First-principles data

At the binary-encounter-Bethe (BEB) theory on G0W0 levels//ωB97X-D3(BJ) level, gaseous SiS (name: silicon monosulfide) (remark: not checked against measurements) shows a total electron-impact ionization cross section at 100 eV of 6.85 Å², a total electron-impact ionization cross section at 200 eV of 4.94 Å², a total electron-impact ionization cross section at 500 eV of 2.69 Å² and a total electron-impact ionization cross section at 1000 eV of 1.58 Å².
At the binary-encounter-Bethe (BEB) theory on G0W0 levels//ωB97X-D3(BJ) level, gaseous YCl2(OtBu) (name: (tert-butoxo)dichloroyttrium) (remark: not checked against measurements) shows a total electron-impact ionization cross section at 100 eV of 23.7 Å², a total electron-impact ionization cross section at 200 eV of 18.7 Å², a total electron-impact ionization cross section at 500 eV of 10.9 Å² and a total electron-impact ionization cross section at 1000 eV of 6.58 Å².
According to binary-encounter-Bethe (BEB) theory on G0W0 levels//ωB97X-D3(BJ), gaseous CoOCl (name: chlorooxocobalt) (remark: not checked against measurements) has a total electron-impact ionization cross section at 100 eV of 8.03 Å², a total electron-impact ionization cross section at 200 eV of 6.97 Å², a total electron-impact ionization cross section at 500 eV of 4.50 Å² and a total electron-impact ionization cross section at 1000 eV of 2.85 Å².